Calculated properties

A Cl atom (bonded to Ga of the surface) of reacted HCl (split into Cl (on Ga) and H (on N)) on clean (10-10)-oriented GaN surface (coverage = 1.01/nm2) was studied in HSE06 ΔSCF on r2SCAN+rVV10 geometries (remark: not checked against measurements; other products may be lower), where its ΔBE(Cl 2p3/2) vs. Cl bonded to H in HCl(g) equals -4.08 eV.
the reaction Zr(CH3O)(MeCp)2* → Zr(CH3O)(MeCp)* + (MeCp)* on Al-terminated D023-ZrAl3(110) was studied in harmonic transition-state theory on rev-vdW-DF2 (remark: this method missed its lab check on barriers; the barrier may be far too high, as the path may not begin at the reactant's lowest pose; no saddle was found on the path), where its log10 of the forward rate constant in s⁻¹ at 200 °C equals 8.0, its log10 of the forward rate constant in s⁻¹ at 300 °C equals 9.1, its log10 of the forward rate constant in s⁻¹ at 400 °C equals 9.9 and its log₁₀(k_−1/s⁻¹), reverse step, per site with θ = 1 for each reacting adsorbate, T = 300 °C equals 5.7.
Within r2SCAN-D4/SMD//B3LYP-D4 with no outer waters and a literature proton hydration energy, the ionization equilibrium [Fe(C3H3O4)(H2O)5]⁺ ⇌ H⁺ + [Fe(C3H2O4)(H2O)4] + H2O in aqueous media (ligand, in any protonation state: malonate) (remark: the same calculation in ωB97M-V/SMD missed its lab check; the method's mean absolute error on like measurements is 4.0 log units) is found to have a pKa (25 °C) of 1.8.
Interstitial H (charge -1; with two electrons trapped on metals) in amorphous In-Ga-Zn oxide (In:Ga:Zn = 4:2:3) was studied in r²SCAN (remark: not checked against measurements; a learned potential made the glass; with the core hole its sign may differ; most sites may ionize in a larger cell; some sites include a lasting rearrangement of the glass; most sites are probably less stable than at charge +1), where its spread (1σ) of the initial-state O 1s BE shift among 24 sites, each the average over O within 4 Å of the defect not in hydroxyls, relative to the same atoms in the defect-free structure equals 0.11 eV.
S on Si's site next to a vacancy of Si in 3C-SiC [F-43m] (in the lowest form on its migration path) was studied in GGA-PBEsol (remark: not checked against measurements), where its lowest principal value of the force dipole tensor at defect charge q = +1, Fermi level at the top of the valence band (positive when it dilates the crystal) equals -32.6 eV, its intermediate principal value of the elastic dipole tensor (positive = expansive) for charge state +1, Fermi level at the VBM equals -7.6 eV and its largest eigenvalue of the defect force-dipole tensor at charge +1, with the Fermi level at the valence band edge (positive when the defect expands the lattice) equals 0.3 eV.
amorphous Ru50Ti50 with one added Pd atom (inserted into the largest voids, then relaxed, average over sites) was studied in r²SCAN (remark: a learned potential made the glass), where its Bader partial charge of palladium at the transition state of the lowest-activation-energy hop equals -1.05 e, its Bader volume of Pd at the saddle point of the lowest-barrier hop equals 19.7 Å^3, its Pd magmom at the transition state of the easiest hop equals 0 μB and its Pd nearest-neighbor distance in the transition state of the easiest hop equals 2.39 Å.
Within B3LYP-D4/C-PCM, the third transition state in the aqueous cleavage of the Si-O bond of SiF3-OGa(OH)2(H2O) (a cluster model of a silicate of Ga) by acid hydrolysis with H3O⁺ (3 further explicit waters, etchant at 1 mol/L, associative path; at this point: 2 H transfers) is found to have a Si(central)–O(leaving) bond length of 1.655 Å and a magnitude of the imaginary vibrational frequency of 406 1/cm.
Within DD-r2SCAN, indium-site palladium in zinc-blende InP [F-43m] (total spin moment of 2 μB in the -1 charge state and 1 μB in the -2 charge state) (remark: the spin is unsure; such values missed their lab check) is found to have a PL band width W(0 K) for hole capture by the -2 state of 0.13 eV.
an extra Zr atom in amorphous Cu50Ta50 (relaxed from the largest voids, mean over sites) was studied in r²SCAN (remark: a learned potential made the glass), where its Bader charge of Zr at its equilibrium site equals 1.22 e, its Bader volume of Zr at rest equals 14.1 Å^3, its Zr magnetic moment at the energy minimum equals 0 μB and its minimum interatomic distance to Zr at its resting site equals 2.54 Å.
Within DD-r2SCAN, the complex formed by hafnium-site tantalum and hafnium-site silicon in ferroelectric orthorhombic HfO2 (minimum-energy configuration at every charge state) (remark: its two charges lie on unlike sites or axes; not checked against measurements) is found to have a (−/2−) level relative to the valence band maximum of 5.55 eV, a shift per unit pressure of the (-1/-2) defect level measured from the valence band edge, ET − EV of 23 meV/GPa and a pressure coefficient of EC − ε(-1/-2) of -12 meV/GPa.
Within DD-PBE0 on HSE06 geometries, lanthanum-site zinc in hexagonal La2O3 [P-3m1] (charge +1, spin 1, about Cs symmetry, nucleus: La with 7 O at 2.30 to 2.70 Å, 2.7 Å from the atom with the most spin, mean of 2 alike) (remark: a lower, rearranged state exists; the isotropic part lacks core polarization) is found to have a ¹³⁹La isotropic hyperfine coupling constant of -5.99 MHz and an anisotropic HF constant b of ¹³⁹La (defined by A∥ = a + 2b) of 12.8 MHz.
The band of the torsion of OH bonded to Si (mixed with the Si-O stretch of OH bonded to Hf and Si; bend of OH bonded to Hf; one mode per cell) at the reacting site before the step O-HfCl2(OH)* + H2O → O-HfCl(OH)2* + HCl (earlier: HfCl4 binds at O-H and loses Cl as HCl, then H2O replaces the grafted group's Cl with OH, releasing HCl) on SiO2(101) (α-cristobalite, 4.9 single silanols/nm²) (1.6 nm² surface cell) was studied in rev-vdW-DF2 (remark: such values missed their lab check in r2SCAN+rVV10), where its harmonic wavenumber equals 791 1/cm.
Within optB88-vdW//rev-vdW-DF2, the dissociation of Si3H8* into SiH3SiHSiH3* and H* on the Si-terminated C54 TiSi2(111) surface precovered with 5.9 I atoms/nm² (supercell area of 1.36 nm²) (remark: the same calculation in rev-vdW-DF2 missed its lab check on clean surfaces' barriers; the layer has a lower arrangement that the search missed) is found to have a saddle-point energy with respect to the gaseous reactant of 0.62 eV.
Within RPBE on rescaled r2SCAN geometries, interstitial boron in Ta2N [P-31m] (stablest configuration, B reservoir: α-rhombohedral B) (remark: not checked against measurements; the lowest interstitial has a host atom off its site, which may take a high barrier to reach; in the undisturbed crystal it would dissolve less, bind to vacancies more strongly and perhaps move faster) is found to have an energy of solution ΔE_sol (ZPE not included) of 0.17 eV.
PtAl2 [Fm-3m] (CaF2 prototype, tensile axis ∥ [100], constant hydrostatic P = 8 GPa, other σij relaxed, σ = ε = 0 under pressure alone) was studied in RPBE (remark: past the first instability in r2SCAN), where its Cauchy stress at 40% tensile strain equals 34.4 GPa, its Cauchy stress at 42.5% tensile strain equals 36.1 GPa, its Cauchy stress at 45% tensile strain equals 37.5 GPa, its Cauchy stress at 47.5% tensile strain equals 38.6 GPa, its Cauchy stress at 50% tensile strain equals 39.6 GPa and its Cauchy stress at 52.5% tensile strain equals 40.2 GPa.
Within r²SCAN, amorphous W36Si14N50 with one added Hf atom (inserted into the largest voids, then relaxed, average over sites) (remark: a learned potential made the glass) is found to have a Bader charge of Hf at its equilibrium site of 2.25 e, a Bader volume of Hf at rest of 12.0 Å^3, a Hf magnetic moment at the energy minimum of 0 μB and a minimum interatomic distance to Hf at its resting site of 2.08 Å.
Within PBEsol ΔSCF on r2SCAN+rVV10 geometries, an F atom (bonded to C, and to Zr of the surface) of intact adsorbed CF4 on clean (-111) face of ZrO2 in the monoclinic phase (coverage = 0.75/nm2) (remark: not checked against measurements) is found to have a ΔBE(F 1s) vs. F bonded to C in CF4(g) of -0.71 eV.
An In atom (bonded to 5 O; 3.33 Å from the defect) at interstitial H (charge -1; as H on metal; nearest metals Zn at 1.6 Å, Ga at 1.8 Å, In at 3.1 Å, In at 3.3 Å and In at 3.3 Å) in In-Ga-Zn oxide (amorphous, 3:1:1 metal atomic ratio) was studied in r²SCAN (remark: such values missed their lab check, which had only other elements; a learned potential made the glass; usually not the lowest form at this charge), where its QCC C_Q for In-115 equals 274 MHz and its quadrupole asymmetry parameter η equals 0.48.
Within G0W0@ωB97X-D3(BJ)//ωB97X-D3(BJ), gaseous Zn(allyl) (name: (allyl)zinc) (remark: not checked against measurements) is found to have an electron binding energy of occupied level 13, numbered downward from the highest with degenerate levels taken together of 18.4 eV, an electron binding energy of occupied level 14, numbered downward from the highest with degenerate levels taken together of 21.6 eV and an electron binding energy of occupied level 15, numbered downward from the highest with degenerate levels taken together of 24.7 eV.
An O atom (bonded to 3 Ga and 1 Zn; 3.05 Å from the defect) at an O vacancy (charge 0; the missing O was bonded to 2 Ga and 1 Zn; nearest metals Ga at 1.4 Å, Ga at 1.5 Å, Zn at 2.1 Å, Zn at 3.1 Å and Ga at 3.1 Å) in amorphous Ga-Zn oxide (Ga:Zn = 2:1) was studied in r²SCAN (remark: such values missed their lab check; a learned potential made the glass), where its ¹⁷O quadrupole coupling C_Q (eQV_zz/h) equals -3.06 MHz and its quadrupole asymmetry parameter η equals 0.36.
Indium-site vanadium in bixbyite In2O3 (charge +1, spin 1/2, on the In site with 6 O at a mean 2.19 Å, about C2 symmetry, nucleus: In with 6 O at 2.17 to 2.27 Å, 3.78 Å from the atom with the most spin, mean of 2 alike) was studied in r2SCAN on HSE06 geometries (remark: rough, as it's sensitive to the k-mesh; the isotropic part lacks core polarization), where its A_iso(¹¹⁵In) equals 10.7 MHz and its axial component of the ¹¹⁵In hyperfine tensor, (A∥ − a_iso)/2 equals 0.60 MHz.
The ligand transfer F* + Hacac → acac* + HF, which hands acac to a top Sc atom (originally bonded to 6 F) on ScF3(100) surface at a six-coordinate site (1.62 nm² supercell) was studied in HSE06-D3(BJ)//r2SCAN+rVV10 (remark: r2SCAN+rVV10 missed its lab check on barriers; a higher saddle may lie on the way; a lower path may exist; a more strongly bound state lies off this path; the barrier may be largely the molecule's release from another site; the saddle covers only part of the step), where its overall barrier including desorption (largest rise from any state to a later one) equals 0.89 eV.
Within BEEF-vdW on rev-vdW-DF2 geometries, an ordered monolayer of the sulfonic acid C12H26O3S (R-SO3H → RSO3* + ½ H2, R = dodecyl) on clean Al(111) single-crystal surface (molecules packed at 4.84 per nm², 1 to a cell) (remark: not checked against measurements) is found to have a φ (uncoated substrate) of 4.32 eV.
Within r2SCAN molecular dynamics, the recoil ejection of GeF from the surface of initially clean asymmetric-dimer Ge(100)-p(2×2) with F added to a coverage of 6.3 × 10¹⁴ atoms/cm² (center-of-mass impulse on GeF along the outward normal, with its Ge atom 1.64 Å below the highest atom and 3 Ge-Ge bonds to the substrate, cell area 1.28 nm², T = 0 K) (remark: not checked against measurements) is found to have a residual outward E_trans of escaped GeF (est., E_recoil = 6.209 eV) of 0.34 eV and a residual outward E_trans of escaped GeF (est., E_recoil = 6.898 eV) of 1.10 eV.
Within r2SCAN+rVV10, the reaction C2H5* → C2H5(g) (desorption of a radical) at a surface In atom on H/InN(0001), with the reaction site excluded from the H coverage (3/4 ML H, with an H-terminated In neighbour, 1.30 nm² supercell) (remark: not checked against measurements) is found to have an E_des of 2.10 eV.
Within GGA-PBEsol, interstitial molybdenum in cubic BAs [F-43m] (charge state q = 0) (remark: from a small supercell, whose images affect the defect strongly) is found to have a molybdenum–boron distance for the 4 closest boron neighbors of 2.15 Å and a molybdenum–arsenic distance for the 6 closest arsenic neighbors of 2.54 Å.
V at an Ru site in a-Ru50Ti50 (site average) was studied in PBEsol on r2SCAN geometries (remark: not checked against measurements; a learned potential made the glass), where its substitution energy relative to bulk V and bulk Ru equals 0.52 eV.
The reaction Sr(dmae)* + F* → Sr vacancy + SrF(dmae)(g) (dmae = 2-dimethylaminoethoxide) at a top Sr atom (originally bonded to 7 F) on SrF2(111) surface (1.29 nm² supercell) was studied in RPBE//r2SCAN+rVV10 (remark: not checked against measurements), where its ΔE_des of the etch product equals 4.53 eV.
Within r2SCAN ΔSCF, an O atom (neighbours Ga at 1.99 Å (which has 5 O), Zn at 2.00 Å (6 O), Zn at 2.04 Å (4 O), Ga at 2.05 Å (5 O)) in amorphous oxide of Ga and Zn in the atomic ratio 1:1 (quenched, defect-free, sample ID 4) (remark: not checked against measurements; a learned potential made the glass) is found to have an O 1s binding energy relative to the average for oxygen in the defect-free film of -1.04 eV.
Within rev-vdW-DF2, the surface reaction CHCHCHCHCCHCH* → CHCHCHCHC* + C2H2* on η2 CuAl(001) (Al/Cu termination, b < c < a setting) (remark: this method missed its lab check; the surface itself rearranges; only an estimate, as no saddle converged) is found to have an activation energy (Ea) relative to the adsorbed reactant state of 1.88 eV.
An O atom (bonded to 3 In; 3.45 Å from the defect) at interstitial H (charge +1; as a hydroxyl; nearest metals Zn at 2.6 Å, In at 2.7 Å, In at 3.0 Å, In at 3.0 Å and In at 3.0 Å) in In-Ga-Zn oxide (amorphous, 2:1:1 metal atomic ratio) was studied in r²SCAN (remark: not checked against measurements; a learned potential made the glass; includes a lasting rearrangement of the glass; without the cell's charged background, about 0.2 eV higher per unit of positive charge; with the core hole its sign may differ), where its O 1s binding energy shift without final-state effects, relative to the O average in the defect-free film equals -0.45 eV and its initial-state chemical shift of the O 1s XPS binding energy from the same atom's defect-free value equals -0.48 eV.
Within r²SCAN, a Ga atom (bonded to 5 O; to 4 O without the defect; 2.39 Å from the defect) at interstitial H (charge +1; as a hydroxyl; nearest metals Ga at 2.4 Å, Ga at 2.4 Å, Ga at 2.6 Å, Zn at 2.7 Å and Zn at 3.1 Å) in amorphous oxide of Ga and Zn in the atomic ratio 5:1 (remark: such values missed their lab check; a learned potential made the glass) is found to have a C_Q(⁷¹Ga) of 21.9 MHz and a quadrupole asymmetry parameter η of 0.87.